Calculated properties

TiAl (P4/mmm), L10 structure, in biaxial tension in (110), equal strains in the plane, free along its normal by DFT-r2SCAN (remark: past the first instability in r2SCAN) → in-plane normal stress component parallel to [001] at the stress maximum (positive if tensile) 23.4 GPa, in-plane normal stress perpendicular to [001] at maximum stress (tension positive) 22.4 GPa, shortest Ti–Ti bond length at peak stress among bonds present in the unstrained crystal 2.58 Å, d_max(Ti–Ti) at peak stress over the neighbour pairs of the undeformed lattice 3.43 Å, shortest Al–Al bond length at peak stress among bonds present in the unstrained crystal 2.58 Å, d_max(Al–Al) at peak stress over the neighbour pairs of the undeformed lattice 3.43 Å
gallium phosphide, S_P-H_i associate, charge 0, atom: Ga with 1 H at 1.62 Å and 3 P at 2.33 Å, 1.6 Å from the defect by r²SCAN ΔSCF (remark: such values missed their lab check, which had only other elements; one k-point can split like atoms by about 0.3 eV) → Ga 2p core-level binding energy shift from the defect-free crystal -0.42 eV, Ga 2p initial-state CLS vs. defect-free bulk -0.39 eV, final-state term of the Ga 2p CLS (referenced to the defect-free bulk) -0.03 eV
amorphous Ga-Zn-O with Ga:Zn = 1:2, O atom (bonded to 2 Ga and 1 Zn; 3.92 Å from the defect) at interstitial H (charge +1; as a hydroxyl; nearest metals Ga at 2.5 Å, Zn at 2.6 Å, Zn at 2.7 Å, Ga at 2.8 Å and Zn at 3.0 Å) by DFT-r2SCAN (remark: not checked against measurements; a learned potential made the glass; includes a lasting rearrangement of the glass; without the cell's charged background, about 0.2 eV higher per unit of positive charge; with the core hole its sign may differ) → O 1s binding energy shift in the initial-state approximation, relative to the O mean in the pristine film -0.10 eV, initial-state O 1s core-level shift (CLS) from the same atom's binding energy in the pristine structure -0.04 eV
a single Nb adatom at a B step (with a triangular microfacet) of Pd(111) by transition-state theory on r²SCAN+rVV10 with PBEsol's prefactor (remark: this method missed its lab check on barriers; the adatom is metastable, as it's lower once it enters or rearranges the surface; the slab's magnetism may be an artefact; the prefactor is assumed, and may be tenfold off) → exchange-mediated step-descent rate per path, 25 °C 3.4e+10 s⁻¹, exchange-mediated step-descent rate per path, 100 °C 8.8e+10 s⁻¹
β-Si3N4(0001) with 6.0 F and 6.0 NH per nm², etch step (*N)2(*NH)SiF + HF(g) + NH3(g) → (*N)(*NH)SiF2 + *NH + NH3(g) (HF breaking the Si-N back bond (to *N), with NH3 as the proton's relay), 1.50 nm² cell by HSE06-D3(BJ)//r²SCAN+rVV10 with a CCSD(T) cluster correction (remark: r2SCAN+rVV10 missed its lab check on barriers; a better way to the gas may need less) → overall E_a (max. rise from any state to a later one, incl. desorption) 1.28 eV
Si4O5N2/Si(001), N dangling bond (backed by two Si) with added F (charge 0; 3.7 Å into the amorphous Si4O5N2 from the interface; nearest its centre are F at 0.7 Å, N at 0.7 Å and Si at 2.1 Å) in a stack by PBEsol on HSE06 geometries (remark: atoms' shifts narrowly missed their lab check; one small model of the interface) → change in initial-state N 1s binding energy caused by the defect at one atom 0.7 Å from its centre 1.94 eV, initial-state Si 2p BE shift due to the defect for the atom with the lower of 2 distinct values 2.1 Å from its center 0.12 eV, defect-induced initial-state Si 2p binding-energy shift for one atom 2.1 Å from the defect center (higher-valued of 2 site types at that distance) 0.21 eV, change in initial-state O 1s binding energy caused by the defect at one atom 2.7 Å from its centre 0.08 eV, change in initial-state N 1s binding energy caused by the defect at one atom 2.8 Å from its centre 0.10 eV, change in initial-state N 1s binding energy caused by the defect at one atom 2.9 Å from its centre 0.13 eV
AlN (wurtzite), Mg content 16.7% and Zr content 16.7% of cation sites, biaxially strained (+3%) (0001) film, single Al32Mg8Zr8N48 SQS, coherent polarization reversal through the layered hexagonal phase by DFT-r2SCAN (remark: the same calculation in r2SCAN+rVV10 missed its lab check; real films switch at far lower fields) → ideal coercive field from the steepest point of the switching energy profile, forward 12.5 MV/cm, intrinsic coercive field from the maximum slope of the switching path, backward 11.7 MV/cm
amorphous oxide with a metal composition of In:Ga:Zn = 1:3:6, Zn atom (bonded to 4 O; 3.16 Å from the defect) at an O vacancy holding two H (charge 0; as two H on metals; the missing O was bonded to 4 Zn; nearest metals Zn at 1.8 Å, Zn at 2.1 Å, Zn at 2.4 Å, Zn at 2.8 Å and Ga at 3.4 Å) by DFT-r2SCAN (remark: such values missed their lab check; a learned potential made the glass) → ⁶⁷Zn quadrupole coupling C_Q (eQV_zz/h) 31.1 MHz, EFG asymmetry parameter η 0.75
germanium, P_Ge-S_Ge associate, at the measured lattice, charge +1, atom: S with 3 Ge at 2.37 Å, part of the defect by DFT-r2SCAN → S Bader charge q (ground state) -0.79 e
trinickel silicide (#221), Cl_i defect, lowest-energy site, Cl coordinated by 6 Ni by DFT-r2SCAN → Cl vibrational energy ħω (lowest of three modes, frozen host lattice) 28 meV, second-lowest of the three local vibrational mode energies of Cl (host atoms fixed) 58 meV, energy of the highest of the three local vibrational modes of Cl in a frozen host lattice 58 meV
gaseous IrH(Me-amd)(CH3O)(CO), Me-amd: N,N'-dimethylacetamidinate by ωB97X-D3(BJ) → electric dipole magnitude 4.00 D
otherwise clean AlN(10-10) surface, reaction NH2* + H* → NH* + H2(g) (elimination from an adsorbed fragment; the group's H leaves with the other site's H) at two bonded surface atoms (Al-NH2 and N-H), 1.23 nm² slab cell by RPBE//r²SCAN+rVV10 (remark: not checked against measurements; the initial surface has a lower form; the surface rearranged as it relaxed) → reaction energy to separated products at the most favorable site found 3.58 eV
Sn diffusion along the Cu(111)/Si-terminated 3C-SiC(111) coincidence interface, lattices matched 13:9 by surface cells, in-plane rotation 13.9°, SiC lattice strained to fit by -1.4% and -1.4% by RPBE (remark: the same calculation in r2SCAN missed its lab check; an idealized interface) → substitutional tin energy relative to the most stable tin state there 0.00 eV, E(Sn_Cu + V_Cu pair) − E(most stable Sn state there) 0.60 eV
titanium in place of an zirconium atom in amorphous Ru50Zr50, averaged over sites by DFT-r2SCAN (remark: not checked against measurements; a learned potential made the glass; only 1 site gave a value) → substitution energy with bulk Ti and bulk Zr as reference states 0.23 eV
Li+Hf co-substituted GaN in the zinc blende structure (cation site fractions: Li 12.5%, Hf 25%), 0 GPa, Ga30Hf12Li6N48 quasirandom supercell, single configuration by r²SCAN+rVV10 → average Bader charge per Ga atom 1.62 e, average Bader charge per Li atom 0.88 e, average Bader charge per Hf atom 2.30 e, average Bader charge per N atom -1.70 e
ScAl intermetallic (#221), Bi_Sc defect, element-rich limits at μ_i = μ_i(pure element) or where a vacancy formation energy reaches zero, other compounds neglected by DFT-r2SCAN (remark: not checked against measurements; may not be converged with the cell's size) → solution energy of Bi under Sc-rich conditions, relative to bulk Bi 2.51 eV, solution energy of Bi under Al-rich conditions, relative to bulk Bi 1.52 eV
CoSi2 (Fm-3m), interstitial F, under 1 bar each of HF and H2, if no compound forms by PBEsol on rescaled r²SCAN geometries (remark: not checked against measurements) → log₁₀ solubility of F (F/host atomic ratio) at 100 °C -32.5, log₁₀ solubility of F (F/host atomic ratio) at 400 °C -19.4, log₁₀ solubility of F (F/host atomic ratio) at 800 °C -13.2
adsorbate-free Pt(111), Al atom (in AlCl2; bonded to 2 Cl, and to 2 Pt of the surface) of the adsorbed product of the step AlCl3 → AlCl2* + Cl*, coverage = 0.94/nm2 by PBEsol ΔSCF on r²SCAN+rVV10 geometries (remark: not checked against measurements; the program warned about the relaxation's electronic state; the product may have lower forms) → work-function-corrected Al 2p3/2 binding energy shift vs. Al with 3 bonded Cl neighbours in AlCl3 vapour (Φ of the adsorbate-free surface added) -3.49 eV
adsorbate-free Ta(110), surface Ta atom (bonded to 10 Ta, and to 2 Cl and Mo of the adsorbate; 0.2 Å above the adsorbate-free surface's top heavy atom; one of 2 alike) beside reacted MoCl5 (split into Mo (on Ta) and 5 × Cl (on Ta)), coverage = 0.81/nm2 by r²SCAN on r²SCAN+rVV10 geometries (remark: other products may be lower) → ground-state QTAIM charge of Ta 0.48 e, Bader atomic charge q(Ta) in the core-hole final state, hole charge counted -0.24 e
C interstitial near the amorphous Al2O3/amorphous InGaZn4O7 interface, 0.1 Å into the amorphous Al2O3 from interface 2, bonded to 2 O + 1 Zn at charge +3, bonded to 1 Ga + 1 O + 1 Zn at charge 0 by DFT-r2SCAN (remark: one site in one model; shallow levels aren't counted; includes a wider rearrangement of the stack; a charge that is stable in HSE06 wasn't tried in r2SCAN; the defect moves or rebonds away from this site) → most stable charge state over the full E_F range of the a-InGaZn4O7 bandgap 2 e
amorphous oxide with a metal composition of In:Ga:Zn = 3:1:1, hydroxyl's O at interstitial H (charge -1; with two electrons trapped on metals) by LAK on r²SCAN geometries (remark: such values missed their lab check; a learned potential made the glass; most sites may ionize in a larger cell; some sites aren't minima in HSE06; most sites include a lasting rearrangement of the glass; most sites are probably less stable than at charge +1) → average absolute ¹⁷O quadrupole coupling constant C_Q for 33 sites 5.69 MHz, ¹⁷O C_Q magnitude (min of 33 sites) 2.98 MHz, highest absolute value of C_Q(¹⁷O) across 33 sites 7.18 MHz, 1σ scatter of absolute ¹⁷O C_Q values over 33 sites 1.16 MHz, site-averaged ¹⁷O quadrupolar coupling magnitude abs(C_Q) over 9 sites bonded to 2 In 6.05 MHz, mean abs(C_Q) of ¹⁷O bonded to 2 In and 1 Zn (10 sites) 5.60 MHz
LiF(100) surface, ligand transfer F* + SiCl4 → Cl* + SiFCl3, which hands Cl to a top Li atom (originally bonded to 5 F), lateral cell area of 1.18 nm² by RPBE//r²SCAN+rVV10 (remark: r2SCAN+rVV10 missed its lab check on barriers; a higher saddle may lie on the way; a lower path may exist; the saddle covers only a later part of the step) → intrinsic barrier from the adsorbed state 1.06 eV, E_TS − E_separated reactants 1.33 eV, overall activation barrier including product desorption (maximum energy increase from any state to a subsequent one) 1.33 eV
Ar at the Σ5 symmetric tilt grain boundary with [001] tilt axis and (210) GB plane in bcc Mo, one impurity atom per 0.89 nm² by DFT-r2SCAN (remark: not checked against measurements) → surface binding energy of the solute relative to a substitutional site in bulk Mo, negative for binding, at the most stable site on either fracture surface -8.77 eV
gaseous SF4, name: sulfur tetrafluoride by G0W0@ωB97X-D3(BJ)//ωB97X-D3(BJ) → E_B of occupied level 1 (numbered from the HOMO, degenerate levels grouped) 12.8 eV, E_B of occupied level 2 (numbered from the HOMO, degenerate levels grouped) 15.3 eV, E_B of occupied level 3 (numbered from the HOMO, degenerate levels grouped) 15.9 eV, E_B of occupied level 4 (numbered from the HOMO, degenerate levels grouped) 17.5 eV, E_B of occupied level 5 (numbered from the HOMO, degenerate levels grouped) 17.8 eV, E_B of occupied level 6 (numbered from the HOMO, degenerate levels grouped) 18.7 eV
the reaction Ru(cod)(CO)3* → Ru(cyclo[CCH2CH2CHCHCH2CH2CH])(CO)3* + H* on Ru(0001) precovered with 7.5 CO per nm², 1.59 nm² cell, cod: 1,5-cyclooctadiene by optB88-vdW//rev-vdW-DF2 (remark: the same calculation in rev-vdW-DF2 missed its lab check on clean surfaces' barriers; a ligand is bound by another atom than usual) → activation energy from the adsorbed reactant 0.70 eV
Br_S-doped cubic ZnS (F-43m) at 6.25% S-site occupancy (1.6×10^21 cm^-3), periodic dopants in charge state q = 0, undoped lattice parameters from r2SCAN, w/o SOC by TASK on r²SCAN geometries (remark: the same calculation in HSE06 missed its lab check; the mass is rough, as the band is strongly mixed; the sampled k-points may miss some valleys) → m*_e,opt 0.424 m_0, unscreened plasma frequency 2.28 eV
elementary step CH3CCHC(CH2)O* → CH2CCHC(CH2)O* + H* on the Al/Cu-terminated η2-CuAl(001) surface, with cell axes ordered b < c < a by rev-vdW-DF2 (remark: this method missed its lab check) → activation energy from the adsorbed reactant 1.38 eV
Ga2O3 in the amorphous phase, Ga atom (neighbours O at 1.90, 1.93, 2.04, 2.05, 2.10 and 2.12 Å; nearest metal Ga at 2.87 Å; 2.66 Å from the defect) at interstitial H (charge +1; as a hydroxyl; nearest metals Ga at 2.3 Å, Ga at 2.6 Å, Ga at 2.7 Å, Ga at 2.7 Å and Ga at 2.9 Å) by DFT-r2SCAN (remark: such values missed their lab check; a learned potential made the glass) → ⁷¹Ga quadrupolar coupling constant C_Q 9.1 MHz, EFG asymmetry parameter η 0.75
interface-adjacent O vacancy for o-HfO2(100) on a-SiO2, site 5.7 Å deep in the orthorhombic HfO2 layer from interface 2, bound to 3 Hf atoms by DFT-HSE06 (remark: one site in one model; this method missed its lab check) → effective electron correlation energy, U_eff, of the defect in charge state 0 1.27 eV, effective electron correlation energy, U_eff, of the defect in charge state -1 -0.06 eV
perovskite CaTiO3 with 4 Bi for Ca and 4 Sc for Ti in 8 formula units, one quasi-random cell, stress-free, space group Cc, pseudocubic axes a ≤ b ≤ c, single domain at 0 K and fixed strain by r²SCAN+rVV10 with PBEsol's Born charges and ε∞ (remark: this method missed its lab check; the perovskite cell's tilts and polarity may come from its cation order; the cell is polar, so this may be a frozen ferroelectric's response; r2SCAN+rVV10 overestimates undoped CaTiO3's permittivity) → minimum principal static relative permittivity 41.9, middle eigenvalue of the static dielectric tensor 54.2, largest eigenvalue of the static dielectric tensor 54.6
Ga vacancy near the interface of SiO2 on the polar faces of GaN, GaN side of interface 1, the Ga-face (0001) of GaN facing SiO2, 5.9 Å in, 4 N neighbours by DFT-HSE06 (remark: one site in one model; the defect moves or rebonds away from this site) → total spin moment in charge state +2 1 μB, minimum N–N distance across the vacancy (q = +2) 1.43 Å, peak single-atom spin from Hirshfeld population analysis, on N, in the +2 charge state 0.42 μB
Zn on the Cu site at the (112)[1-10] symmetric tilt grain boundary in θ-CuAl2, one impurity atom per 0.83 nm² by DFT-r2SCAN (remark: not checked against measurements; the fracture surfaces are metastable) → free-surface minus interface segregation energy per solute atom (Rice-Wang, negative = embrittling), with the solute at its as-cleaved surface site -0.24 eV, change in work of separation per area, solute retained at the site exposed by cleavage -0.05 J/m^2, E(solute at its as-cleaved free-surface site) − E(solute substituted in bulk CuAl2) -0.38 eV